## Ge substituting for Cu at the (211) twin boundary in θ-CuAl₂, substituting for Cu 2.8 Å from the boundary plane, one solute atom per 0.74 nm²
r²SCAN results
remark: not checked against measurements
solute segregation energy, referenced to a substitutional site in bulk CuAl₂ (negative values favour segregation): 0.33 eV